Within PBEsol, Si: silicon with 1 As and 1 B added, and 3 Si removed, structure 57ee57 is found to have a ΔE vs. initial structure of -0.36 eV.

Within PBEsol, HfO2: monoclinic HfO2 with 1 N and 1 H added, structure 0c184a is found to have a ΔE vs. initial structure of -1.32 eV.